DFT results

Task: estimate the r2SCAN meta-GGA result for an O atom (bonded to 2 In and 1 Ga; 3.78 Å from the defect) at an O vacancy holding two H (charge +2; as one H on metal and a hydroxyl; the missing O was bonded to 3 In and 1 Zn; nearest metals In at 1.9 Å, In at 2.3 Å, Zn at 2.6 Å, In at 2.8 Å and In at 3.4 Å) in a-InGaZnO (In:Ga:Zn = 10:1:1) (remark: not checked against measurements; a learned potential made the glass; without the cell's charged background, about 0.2 eV higher per unit of positive charge; with the core hole its sign may differ).
Answer: initial-state O 1s binding energy relative to the average for oxygen in the defect-free film -0.05 eV and defect-induced initial-state shift in the O 1s binding energy of the same atom -0.04 eV

Task: estimate the r²SCAN-D4/SMD//B3LYP-D4 with no outer waters result for the aqueous conversion of [MoO2(H3SiO4)2(OH)]⁻ (trigonal bipyramidal, singlet, ligand bound by 2 O, protonated at O ×6) to [MoO2(H2SiO4)(H3SiO4)]⁻ (trigonal bipyramidal, singlet, ligand bound by 3 O, protonated at O ×5) (balanced by liquid water; ligand, in any protonation state: silicate) (remark: not checked against measurements).
Answer: ΔG°(25 °C) -3.0 kJ/mol